Zn2In2S5, 2D form, +3% biaxial strain in its plane by LDA → calculated energy gap 0.00 eV
NaRb3H4 [Pmmm], +1% uniaxial strain along [010] by r2SCAN → calculated energy gap 2.83 eV